Calculations on amorphous Ge31As22Se21S26 (at.%) with r2SCAN with HSE06's shift (remark: a learned potential made the glass) yield a refractive index n at λ = 1550 nm of 2.908.